Ge2Sb2S5 (Cm, monoclinic), -1% (001) biaxial strain by DFT (PBEsol) (remark: doubtful: the gap is so narrow that the bands may be crossed or inverted) => theoretical band gap 0.1 eV
K3Au3Sb2 (R-3m) by DFT (PBE) => theoretical band gap 1.1 eV
SnSi5Ge6 (P3m1) by hybrid DFT (HSE06) => theoretical band gap 0.3 eV
K2NiF4-type Ca2GeO4 (I4/mmm, tetragonal) by HSE03 => theoretical band gap 4.8 eV